Simulation summary

[r²SCAN+U+rVV10] MoBr3 (P63/mcm), at 600 K: κL along a in a single 100 nm grain = 0.26 W/m-K, lattice thermal conductivity along the b axis within a single 100 nm grain = 0.26 W/m-K, c-axis lattice thermal conductivity of a single 100 nm grain = 3.8 W/m-K
[r²SCAN with spin–orbit coupling] MgHgO₂ (C2/c, #15), n-type carriers: highest power factor normalised by the relaxation time at 300 K = 6.4 ×10¹⁰ W/(m K² s), highest power factor normalised by the relaxation time at 600 K = 21 ×10¹⁰ W/(m K² s), highest power factor normalised by the relaxation time at 900 K = 38 ×10¹⁰ W/(m K² s)
[r²SCAN with spin–orbit coupling] elpasolite Cs2NaLaCl6 (Fm-3m), electrons (remark: The electrons are so heavy that they may hop rather than move in bands, which the calculation assumes): absolute Seebeck coefficient S(T = 900 K) at doping level N = 1e+18 cm⁻³ = -985 uV/K, absolute Seebeck coefficient S(T = 900 K) at doping level N = 1e+19 cm⁻³ = -794 uV/K, absolute Seebeck coefficient S(T = 900 K) at doping level N = 1e+20 cm⁻³ = -597 uV/K, absolute Seebeck coefficient S(T = 900 K) at doping level N = 1e+21 cm⁻³ = -398 uV/K
[HSE06 with spin–orbit coupling] Sr2ZnAsP (Cmc21), holes: absolute Seebeck coefficient S(T = 900 K) at doping level N = 1e+18 cm⁻³ = 614 uV/K, absolute Seebeck coefficient S(T = 900 K) at doping level N = 1e+19 cm⁻³ = 418 uV/K, absolute Seebeck coefficient S(T = 900 K) at doping level N = 1e+20 cm⁻³ = 236 uV/K, absolute Seebeck coefficient S(T = 900 K) at doping level N = 1e+21 cm⁻³ = 100 uV/K
[r2SCAN] Rh₃Te₂ (Cmcm, #63): high-frequency edge of the phonon DOS = 217 cm^-1, mean phonon frequency = 132 cm^-1, Debye temperature from the first moment of the phonon density of states = 254 K, width of the largest phonon bandgap = 0 cm^-1, zero-point energy correction = 24.6 meV/atom, isochoric specific heat capacity (298 K) = 0.213 kJ/(kg K)
[r²SCAN+rVV10] CaLa2Te4 (P2/m), at 300 K: phonon frequency at which cumulative κ_lat reaches 50% of the total = 36 cm^-1, phonon frequency at which cumulative κ_lat reaches 90% of the total = 96 cm^-1
[r²SCAN+rVV10 and r²SCAN] Ge₃TeSe₂ (P3m1, #156): maximum squared thickness-shear coupling factor = 35.8 %, largest thin-film piezoelectric coefficient e31,f = 4.20 C m⁻², maximum thin-film energy harvesting figure of merit = 16.1 GPa
[r2SCAN] Gd2HfO5 (Cmcm), at 600 K: heat-carrier mean free path (median) = 23 nm, median speed of heat-carrying phonons = 2.6 km/s, median τ of heat-carrying phonons = 7.1 ps
[r2SCAN] RuAsTe (P21/c): root mean square displacement (RMSD) of Ru along the crystallographic a axis at 298 K = 0.054 Å, rms displacement of Ru along the b axis at 298 K = 0.053 Å, u_rms of Ru along c at 298 K = 0.053 Å, root mean square displacement (RMSD) of As along the crystallographic a axis at 298 K = 0.062 Å, rms displacement of As along the b axis at 298 K = 0.061 Å, u_rms of As along c at 298 K = 0.061 Å
[r2SCAN] ZnHf(SO₄)₃ (R3c, #161): maximum clamped-ion Pockels coefficient = 0.68 pm/V
[r²SCAN with spin–orbit coupling] TiNiGe (Pnma, #62) (remark: The undoped crystal's own electrons and holes change the coefficient by 10 μV/K or more up to 10²¹ per cm³ at 300 K, up to 10²¹ at 600 K and up to 10²¹ at 900 K, and the second set's often at heavier doping and lower temperature too. Those values, of which some even have their sign reversed, hang on the overlap, and on giving electrons and holes the same relaxation time. HSE06 gives these bands no gap): σc/τ (undoped, 300 K) = 16 ×10¹⁸ per Ω m s, σc/τ (undoped, 600 K) = 22 ×10¹⁸ per Ω m s, σc/τ (undoped, 900 K) = 30 ×10¹⁸ per Ω m s
[r²SCAN+rVV10 and r²SCAN] anti-Ruddlesden-Popper Ca₄Sb₂O: average longitudinal optical (LO) phonon energy = 28 meV
[r²SCAN and r²SCAN+rVV10] cubic perovskite BaZrS₃: highest LO frequency of the IR-active modes = 435 cm^-1
[r2SCAN] Th3P4 (I-43d): effective e33 along the optimum direction = 0.56 C m⁻², longitudinal piezoelectric d constant maximised over direction = 4.8 pC/N, maximum shear piezoelectric charge constant = 8.3 pC/N, hydrostatic piezoelectric strain coefficient (magnitude) = 0.0 pC/N, longitudinal g_max = 15.6 mV m/N, highest thickness coupling coefficient k_t² = 0.5 %
[r2SCAN] BaTm2O4 (Pnma) (remark: without LO-TO splitting): highest Γ-point phonon frequency = 585 cm^-1
[r2SCAN] YSc3O6 (P21/m): √⟨u²⟩ per Cartesian component for Y at 298 K = 0.061 Å, √⟨u²⟩ per Cartesian component for Sc at 298 K = 0.063 Å, √⟨u²⟩ per Cartesian component for O at 298 K = 0.070 Å